Within r²SCAN+U, CoBiO₄ [P2/c] is found to have a mass density of 8.47 g/cm3.